Computed values

When the neutral point defect V<sub>Ge</sub> in a sheet of Ge6 Se8 Sn1 (30-atom simulation cell) is calculated with GAM, the valence band maximum below the vacuum level is 5.1 eV.
When a neutral N vacancy (next to 6 Hf) in MgHf3N4 [Pm-3m] (32-atom cell) is calculated with rev-vdW-DF2, the N(E) within ~0.4 eV of E<sub>F</sub> is 0.185 states/eV per atom.